DFT results

MACE-MPA-0 (machine-learned potential) gives trigonal Pb2ZnSTe2 (P3m1) a volume of 35.8 Å³/atom.